Crystal	Space group	System	Functional	Result
hexagonal InAlGe	No. 194	pressure: 4 GPa	PBEsol	lattice constant a 4.608 Å; lattice constant c 6.286 Å; density 6.160 g/cm³; mean distance to the nearest neighbour 2.804 Å; shortest distance from Ge to its first shell of neighbours 2.661 Å; longest distance from Ge to its first shell of neighbours 2.661 Å
tetragonal HfSnSe4	No. 115	pressure: 1 GPa	PBEsol	lattice constant a 4.537 Å; lattice constant c 6.979 Å; density 7.086 g/cm³; mean distance to the nearest neighbour 2.640 Å; shortest distance from Hf to its first shell of neighbours 2.588 Å; longest distance from Hf to its first shell of neighbours 2.588 Å